Computed values

With G0W0@r2SCAN, we obtain for Pt3Cu2In3 (Cmcm, No. 63) (start: r²SCAN) a lifetime of electrons at 2 eV by G0W0 of 12.1 fs, an inelastic mean free path of electrons at 2 eV by G0W0 of 9.7 nm, a lifetime of holes at 2 eV by G0W0 of 17.8 fs, an inelastic mean free path of holes at 2 eV by G0W0 of 2.6 nm and an inelastic mean free path of electrons at 5 eV by G0W0 of 2.7 nm. Calculations on LiDy2TaO6 (P21/c, No. 14) with r2SCAN+rVV10 yield a shear modulus of 65 GPa and a Young's modulus of 167 GPa. Calculations on ordered PtSe0.25S0.75 (P-42m, No. 111) (gap: G0W0, wavelength: 193, period: 100, width: 30, height: 150) with Meep, on r2SCAN with the gap of G0W0@r2SCAN yield a wire-grid extinction ratio at 193 nm of 34.4 dB and a wire-grid transmittance at 193 nm of 25 %. Calculations on LiZr2RhIrCuSn2 (P-4m2, No. 115) with r2SCAN+rVV10 yield a magnetic moment of 0.00 μB/atom. With r2SCAN, we obtain for HfZrPt2Ge2 (P-4m2) a volume of 19.4 Å³/atom. Calculations on Ta5As4Se (P-6m2, No. 187) with r2SCAN yield a magnetic moment of 0.00 μB/atom. With r2SCAN, we obtain for Ga4SiO8 (C2/m, No. 12) a magnetic moment of 0.00 μB/atom. With r2SCAN, we obtain for Ba3Ru4O12 (Im-3m, No. 229) a calculated band gap of 0.00 eV.